With RPA@r2SCAN, we obtain for As2TlO4F (C2/m) (remark: doubtful: it includes the strain energy of another functional's geometry) an E$_{form}$ of -1.06 eV/atom. Calculations on Mg$_2$Sb$_3$As (C2, monoclinic) with r2SCAN yield an E$_{form}$ of -0.29 eV/atom. Calculations on BaGa$_2$Se$_2$Te$_2$ (Cccm, orthorhombic) with r2SCAN yield an E$_{form}$ of -1.10 eV/atom. With SCAN, we obtain for YCuSe$_2$ (P3m1, trigonal) (remark: doubtful: it includes the strain energy of another functional's geometry) an E$_{form}$ of -1.39 eV/atom.